First-principles data

cubic KLi$_3$Br$_4$ [No. 221] was studied in PBE+D3 (remark: doubtful: the cell and its end members may not have kept one structure), where its mixing energy relative to LiBr and KBr in the Fm$\bar{3}$m structure equals 144.2 meV per atom.
tetragonal KLiBr$_2$ [No. 123] was studied in PBE+D3 (remark: doubtful: the cell and its end members may not have kept one structure), where its mixing energy relative to LiBr and KBr in the Fm$\bar{3}$m structure equals 153.3 meV per atom.